Crystal, Space group, Case, Functional, Remark, Substitutional energy [eV]
Sc2SbSe, P-6m2, "substitutional As on the Sb site (As_Sb), 1 of 12 replaced", GGA-PBEsol, -, -0.80
Si7C3, Cm, "substitutional Bi on the Si site (Bi_Si) (site 4 of 7), 1 of 21 replaced", r2SCAN meta-GGA, -, 2.09
YPt6Ga, P4/mmm, "substitutional Sn on the Ga site (Sn_Ga), 1 of 4 replaced", HSE06 hybrid DFT, doubtful: it includes the strain energy of another functional's geometry, 0.19
In8P7As, Pmmm, "Ge substituting for In (site 1 of 4), 1 in 16", r2SCAN meta-GGA, -, 0.69
A15 Nb3Pt, Pm-3n, "V substituting for Pt, 1 in 8", MS-B86bl, doubtful: it includes the strain energy of another functional's geometry, 1.25
Sn2Ge5Se2Te5, Cm, "substitutional Sb on the Se site (Sb_Se) (next to 6 Ge), 1 of 6 replaced", r2SCAN meta-GGA, doubtful, 0.98
Ta3Ir, Pm-3n, "substitutional Pt on the Ir site (Pt_Ir), 1 of 8 replaced", rVV10, doubtful: it includes the strain energy of another functional's geometry, 0.20
Zr2V3Cr, R-3m, "substitutional Ti on the vanadium site (Ti_V), 1 of 12 replaced", PET-OMAD-S (machine-learned potential), -, 0.22
HfZr5In6, Immm, "substitutional Sc on the Zr site (Sc_Zr) (site 3 of 3), 1 of 15 replaced", HSE06 hybrid DFT, doubtful: it includes the strain energy of another functional's geometry, -0.05
Pd7GaAs2Te2, I4/mmm, "I substituting for Te, 1 in 4", HSE06 hybrid DFT, doubtful, 0.60
In4Ga4SSe7, Cm, "substitutional Sn on the Ga site (Sn_Ga) (site 1 of 4), 1 of 8 replaced", r2SCAN meta-GGA, doubtful: it includes the strain energy of another functional's geometry, 1.51
ZrAuGe2, C2/m, "substitutional Ga on the Au site (Ga_Au), 1 of 8 replaced", SevenNet-l3i5 (machine-learned potential), -, -0.10